Simulation summary

ωB97X-D3(BJ) gives the prereaction complex for gas-phase formation of Ta(OH)3I2 and HI from Ta(OH)2I3 and H2O by protonolysis (singlet) a length of the Ta–I bond that is cleaved in the reaction of 2.72 Å, a Mayer bond order of the reaction's scissile Ta–I bond of 1.00, a length of the H–O bond that is cleaved in the reaction of 0.97 Å, a Mayer bond order of the reaction's scissile H–O bond of 0.94, a Ta–O distance (bond formed in the reaction) of 2.32 Å and a Mayer bond order for the tantalum–oxygen bond established in the course of the reaction of 0.37.
ωB97X-D3(BJ) predicts that the transition state of the gas-phase protolysis TaI5 + CH3CH2OH → Ta(CH3CH2O)I4 + HI (singlet path) has a Ta-I distance (breaking bond) of 3.02 Å, a breaking-bond Ta-I MBO of 0.55, a H-O distance (breaking bond) of 1.44 Å, a breaking-bond H-O MBO of 0.19, a d(Ta–O) of the forming bond of 1.97 Å and a MBO(Ta···O) for the bond being formed of 0.89.